First-principles data

With r2SCAN+U, we obtain for Hf2InFeO6 in P6/mmm, no. 191 a theoretical density of 6.14 g/cm³, an E_compound − E_competing phases of 388 meV per atom and a Fermi-level density of states of 0.06 per eV per atom.

Calculations on WPN3 in P-6m2, no. 187 with r2SCAN+rVV10 yield a theoretical density of 9.45 g/cm³, an E_compound − E_competing phases of 135 meV per atom and a cohesive energy Ec of 5.70 eV per atom.

Calculations on Ir3BSb in P-1, no. 2 with r2SCAN+rVV10 yield a theoretical density of 15.10 g/cm³, an E_compound − E_competing phases of 167 meV per atom, a cohesive energy Ec of 6.45 eV per atom and a Fermi-level density of states of 0.58 per eV per atom.

With r2SCAN, we obtain for K3Ir2O6F3 in R-3c a theoretical density of 5.17 g/cm³, an E_compound − E_competing phases of 185 meV per atom and a cohesive energy Ec of 4.09 eV per atom.

With r2SCAN+rVV10, we obtain for B2 GaRh a theoretical density of 10.69 g/cm³, a cohesive energy Ec of 5.17 eV per atom and a Fermi-level density of states of 0.293 per eV per atom.

Calculations on KPdSb2 in R3m with r2SCAN+rVV10 yield a theoretical density of 5.64 g/cm³, an E_compound − E_competing phases of 51 meV per atom, a cohesive energy Ec of 3.19 eV per atom and a Fermi-level density of states of 0.27 per eV per atom.

Calculations on KNa2CdBiO in Cmcm with r2SCAN+rVV10 yield a theoretical density of 4.73 g/cm³, a cohesive energy Ec of 2.45 eV per atom and a Fermi-level density of states of 0.043 per eV per atom.

Calculations on ZnCN2 in Cmc21 with r2SCAN+rVV10 yield a theoretical density of 3.41 g/cm³ and a cohesive energy Ec of 4.90 eV per atom.

With r2SCAN, we obtain for GaTi2Ge2 in P4/mbm, no. 127 a theoretical density of 6.40 g/cm³, a cohesive energy Ec of 4.31 eV per atom and a Fermi-level density of states of 0.551 per eV per atom.

With r2SCAN+rVV10, we obtain for Ga3S7 in P-1, no. 2 a theoretical density of 3.21 g/cm³, an E_compound − E_competing phases of 26 meV per atom and a cohesive energy Ec of 3.65 eV per atom.

Calculations on OsFe2MnTaGe in Cmc21, no. 36 with r2SCAN+rVV10 yield a theoretical density of 12.15 g/cm³, an E_compound − E_competing phases of 31 meV per atom, a cohesive energy Ec of 5.91 eV per atom and a Fermi-level density of states of 0.38 per eV per atom.

Calculations on ZrNiZnO5 in P-1, no. 2 with r2SCAN+U yield a theoretical density of 5.94 g/cm³ and an E_compound − E_competing phases of 111 meV per atom.

Calculations on Sn2AlInMn8Mo2Nb2 in P4/mmm, no. 123 with r2SCAN yield a theoretical density of 7.77 g/cm³, an E_compound − E_competing phases of 61 meV per atom, a cohesive energy Ec of 3.97 eV per atom and a Fermi-level density of states of 0.45 per eV per atom.

Calculations on RuMn3TiP4 in C2/m, no. 12 with r2SCAN+rVV10 yield a theoretical density of 5.89 g/cm³, an E_compound − E_competing phases of 98 meV per atom, a cohesive energy Ec of 4.72 eV per atom and a Fermi-level density of states of 0.45 per eV per atom.

Calculations on GaSiO2 in P1, no. 1 with r2SCAN yield a theoretical density of 3.36 g/cm³, an E_compound − E_competing phases of 60 meV per atom, a cohesive energy Ec of 5.50 eV per atom and a Fermi-level density of states of 0.08 per eV per atom.

Calculations on Bi2CoTe5 in P-1 with r2SCAN+rVV10 yield a theoretical density of 7.37 g/cm³, an E_compound − E_competing phases of 50 meV per atom, a cohesive energy Ec of 3.01 eV per atom and a Fermi-level density of states of 0.27 per eV per atom.

Calculations on InAuMgS2 in C2/m, no. 12 with r2SCAN+rVV10 yield a theoretical density of 6.68 g/cm³, a cohesive energy Ec of 3.82 eV per atom and a Fermi-level density of states of 0.096 per eV per atom.

Calculations on L12 Pt3Zr in Pm-3m, no. 221 with r2SCAN yield a theoretical density of 17.27 g/cm³, a cohesive energy Ec of 6.79 eV per atom and a Fermi-level density of states of 0.109 per eV per atom.

With r2SCAN, we obtain for MgTi2Se3 in P63/mmc a theoretical density of 5.06 g/cm³, an E_compound − E_competing phases of 93 meV per atom, a cohesive energy Ec of 4.36 eV per atom and a Fermi-level density of states of 0.57 per eV per atom.

Calculations on Pt3MgO6 in Cmmm, no. 65 with r2SCAN yield a theoretical density of 10.46 g/cm³, an E_compound − E_competing phases of -40 meV per atom and a cohesive energy Ec of 4.69 eV per atom.

Measurements on LiMnP (LiMnP type, P4/nmm) find a density of 3.05 g/cm³ (measured density). With r2SCAN, we obtain for LiMnP in Pnma a theoretical density of 3.17 g/cm³, an E_compound − E_competing phases of 38 meV per atom and a cohesive energy Ec of 3.46 eV per atom.

Calculations on MoGa2Se6 in P21/c, no. 14 with r2SCAN+rVV10 yield a theoretical density of 5.13 g/cm³, an E_compound − E_competing phases of 50 meV per atom and a cohesive energy Ec of 3.73 eV per atom.

Calculations on InAu2YSe5 in P63/mmc, no. 194 with r2SCAN+rVV10 yield a theoretical density of 7.19 g/cm³, an E_compound − E_competing phases of 276 meV per atom, a cohesive energy Ec of 3.69 eV per atom and a Fermi-level density of states of 0.48 per eV per atom.

With r2SCAN+U, we obtain for MnGaBO5 in P21/c a theoretical density of 5.00 g/cm³.

With r2SCAN, we obtain for ZrSi6 in Cmcm, no. 63 a theoretical density of 3.30 g/cm³, an E_compound − E_competing phases of 56 meV per atom, a cohesive energy Ec of 5.04 eV per atom and a Fermi-level density of states of 0.11 per eV per atom.

In experiments on SbAs (allemontite, R-3m), the density is 6.277 g/cm³ (calculated from lattice constants, X-ray density). With r2SCAN+rVV10, we obtain for SbAs in C2/m, no. 12 a theoretical density of 5.97 g/cm³, an E_compound − E_competing phases of 28 meV per atom, a cohesive energy Ec of 2.91 eV per atom and a Fermi-level density of states of 0.05 per eV per atom.

Calculations on CuP in P21/c, no. 14 (NM calculation) with r2SCAN+rVV10 yield a theoretical density of 5.51 g/cm³, a cohesive energy Ec of 3.86 eV per atom and a Fermi-level density of states of 0.063 per eV per atom.

With r2SCAN, we obtain for OsNa2F7 in P63mc, no. 186 a theoretical density of 4.43 g/cm³, an E_compound − E_competing phases of 31 meV per atom and a cohesive energy Ec of 4.08 eV per atom.

Calculations on Zr3Ti2Mn3 in P6/mmm with r2SCAN yield a theoretical density of 6.23 g/cm³, an E_compound − E_competing phases of 16 meV per atom, a cohesive energy Ec of 4.60 eV per atom and a Fermi-level density of states of 0.86 per eV per atom.

Calculations on K2GeO2S in Cmcm, no. 63 with r2SCAN+rVV10 yield a theoretical density of 3.31 g/cm³ and a cohesive energy Ec of 4.15 eV per atom.

Calculations on Ta5Si4 in Pnma, no. 62 with r2SCAN yield a theoretical density of 12.08 g/cm³, an E_compound − E_competing phases of 100 meV per atom, a cohesive energy Ec of 7.01 eV per atom and a Fermi-level density of states of 0.49 per eV per atom.

With r2SCAN, we obtain for AgLa3O5 in Pbcm, no. 57 a theoretical density of 5.92 g/cm³, an E_compound − E_competing phases of 15 meV per atom and a cohesive energy Ec of 6.30 eV per atom.